| crystal | symmetry | theory | volume [Å³/atom] |
|---|---|---|---|
| Zr₃TiO₈ | Amm2 | SevenNet-0 (machine-learned potential) | 11.4 |
| CdHgTe₂ | P4̄m2 | PET-MAD-S 1.6 (machine-learned potential) | 35.4 |
| MgCd₂Zn₃O₆ | C222 | DFT-PBE | 13.8 |
| Ga4P3N | Cm | SevenNet-l3i5 (machine-learned potential) | 18.5 |